{"formula": "orthorhombic PtPd2Fe", "sg": "Pmmm, #47", "xc": "PET-OMat-S (machine-learned potential)", "formation energy per atom [eV atom⁻¹]": -0.10}
{"formula": "InSc5GaN7", "sg": "Cm", "xc": "DFT (PBEsol)", "formation energy per atom [eV atom⁻¹]": -1.46}